First-principles data

We ran DFT-LDA on palladium substituting for cobalt (Pd_Co) (next to 4 Co, 2 Ir and 6 Ni) in Ni5Co6Ir in Cmmm (sublattice concentration 1/18) (remark: doubtful: it includes the strain energy of another functional's geometry) and found that its energy of substitution is 0.35 eV.

We ran HSE06 hybrid DFT on Rb2CuAuIBr5 in Fmm2 and found that its mean nearest-neighbour distance of Br is 2.397 angstrom.

When a neutral zinc-on-scandium antisite (Zn_Sc) in Zn2ScGe in P4/mmm (32 atoms per supercell, pure elements as reference) is calculated with HSE06 hybrid DFT (remark: doubtful: it includes the strain energy of another functional's geometry), the formation energy E_f is 3.13 eV.

When RhV4 (0 1 0) in C2/m (thickness t = 8.3 Å) is calculated with r²SCAN+SOC, the N(E) within ~0.2 eV of E_F is 1.114 states/eV per atom.

When a neutral copper interstitial (Cu_i) in Mg2CaS3 in P-3m1 (supercell size: 24 atoms) is calculated with DFT (PBEsol) (remark: doubtful), the M_tot per cell is 0.437 μB and the largest atomic spin magnetic moment is 0.036 μB.

We ran OFR2 on a neutral gallium vacancy defect (v_Ga) (next to 7 Ga, 6 Ni and 1 Sc) in Ga7Ni5Sc in C2 (26 atoms per supercell, pure elements as reference) (remark: doubtful: it includes the strain energy of another functional's geometry) and found that its formation energy E_f is 1.05 eV.

When lead substituting for germanium (Pb_Ge) (site 2 of 3) in Rh2YLaGe4 in C2/m (sublattice concentration 1/16) is calculated with HSE06 hybrid DFT, the energy of substitution is 1.11 eV.

We ran MS-B86bl on Cd2Zn3S3Se2 in Immm (remark: doubtful: it includes the strain energy of another functional's geometry) and found that its formation energy referenced to the Immm phases of Cd5S3Se2 and Zn5S3Se2 is 35.36 meV/atom.